Calculations on a neutral F interstitial in silver titanium fluoride (Ag$_{3}$TiF$_{7}$) (#160) (supercell size: 33 atoms) with r²SCAN yield a calculated largest spacing between adjacent energy levels near the Fermi level of 1.691 eV and a calculated E$_{LUMO}$ − E$_{HOMO}$ of 0.000 eV.
Calculations on the Ta-Nb-W compound TaNbW$_{6}$ (#123) with WC yield a density of states N(E) averaged over approximately E$_{F}$ ± 0.4 eV of 0.412 states/eV per atom.
Calculations on Ca$_{3}$PClIBr (#47) with GGA-PBEsol yield a heat of formation of -1.81 eV atom⁻¹.
With r²SCAN, we obtain for the (10$\bar{1}$0) facet of Fe-Co compound Fe$_{2}$Co (#164) (6.9 Å slab) a density of states N(E) averaged over approximately E$_{F}$ ± 0.2 eV of 0.493 states/eV per atom, a spin polarisation in the vicinity of the Fermi level of -46.07 % and a largest local spin magnetic moment μ$_{spin}$ of 3.114 μ_B.